{"compound": "AlRuMnTi", "space_group": "F-43m, no. 216", "system": "(110) facet, 4.2 Å thin film", "method": "PBEsol+SOC", "remark": "doubtful", "E_vac − EF [eV]": 4.47}
{"compound": "Sn4CuAu2", "space_group": "C2/m, no. 12", "system": "(001) facet, 11.7 Å thin film", "method": "HSE12", "E_vac − EF [eV]": 4.34}
{"compound": "Bi2AgPt", "space_group": "P-3m1, no. 164", "system": "(10-10) facet, 11.5 Å thin film", "method": "r²SCAN+SOC", "E_vac − EF [eV]": 4.11}
{"compound": "Rh2YB2C", "space_group": "I4/mmm, no. 139", "system": "(100) facet, 3.7 Å thin film", "method": "GGA-PBEsol", "E_vac − EF [eV]": 4.28}
{"compound": "Al5Ni3PtRu", "space_group": "P4mm, no. 99", "system": "(110) facet, 6.3 Å thin film", "method": "HSE12", "E_vac − EF [eV]": 4.86}
{"compound": "In2RhLa", "space_group": "Cmcm, no. 63", "system": "(001) facet, 4.0 Å thin film", "method": "r²SCAN+SOC", "E_vac − EF [eV]": 3.76}
{"compound": "SrMgPd", "space_group": "Pnma", "system": "(100) surface, 15.0 Å film", "method": "r²SCAN+D3(BJ)-ATM", "E_vac − EF [eV]": 3.59}
{"compound": "Al3NiMn2", "space_group": "P4/mmm, no. 123", "system": "(101) facet, 8.0 Å thin film", "method": "MGGAC", "E_vac − EF [eV]": 4.10}
{"compound": "Al2GaAuLa", "system": "film, in (100) orientation,, approximately 9 Å in thickness, {100}-oriented with respect to the parent tetragonal axes", "method": "WC", "E_vac − EF [eV]": 3.80}
{"compound": "AuNi2PtSc4", "space_group": "R-3m, no. 166", "system": "(10-10) facet, 6.6 Å thin film", "method": "HSE03", "E_vac − EF [eV]": 3.36}
{"compound": "Sn2VNb4", "space_group": "R-3m, no. 166", "system": "(10-11) facet, 8.0 Å thin film", "method": "HSE", "E_vac − EF [eV]": 3.85}
{"compound": "Ca3Mg2In3", "space_group": "Immm", "system": "(010) surface, 9.8 Å film", "method": "GGA-PBEsol", "E_vac − EF [eV]": 3.28}